Compound	Symmetry	Method	Energy of the trivalent state above the divalent one [eV per ion]	Shrinkage in volume from the divalent to the trivalent state [%]
LiEu2N	R-3m	r2SCAN+U	0.42	14.9
Eu2PI2	P-3m1	r2SCAN+U	0.37	11.0
Eu2SBr2	P-3m1	r2SCAN+U	1.71	12.7
Ca3EuN2H2	Pm	r2SCAN+U	0.67	4.6